Simulation summary

When Cs2(OH)I in P2_1/m, #11 is calculated with r2SCAN+rVV10, the mean net atomic charge of Cs from Bader analysis is 0.82 e, the mean net atomic charge of O from Bader analysis is -1.33 e, the mean net atomic charge of H from Bader analysis is 0.49 e and the mean net atomic charge of I from Bader analysis is -0.80 e.
We ran DFT (r2SCAN) on O3-NaVS2 and found that its plasma energy is 1.07 eV, its square root of the mean-square Fermi velocity is 2.35 ×10⁵ m/s, its product of electrical resistivity ρ and carrier mean free path λ is 107 ×10⁻¹⁶ Ω m², its minimum unscreened plasma frequency is 0.56 eV, its largest principal value of ωp is 1.25 eV and its resistivity × MFP along the best axis is 82.2 ×10⁻¹⁶ Ω m².